Calculated properties

[ωB97M-V//ωB97X-D3(BJ)] gaseous SbCl2(OiPr), name: dichloro(isopropoxo)antimony: weight of Sb-centered 5p orbitals in the relaxed anion's excess-electron orbital = 78 %, weight of Cl-centered 3p orbitals in the relaxed anion's excess-electron orbital = 14 %, weight of O-centered 2p orbitals in the relaxed anion's excess-electron orbital = 4 %, rms radius of the added electron's orbital at the anion equilibrium geometry = 1.9 angstrom